First-principles data

Compound; Symmetry; Case; Method; DOS within ~0.4 eV of EF [states/eV per atom]
Zr5VC6; P-3m1, no. 164; at the lattice parameters of Ta5VC6; LDA; 0.259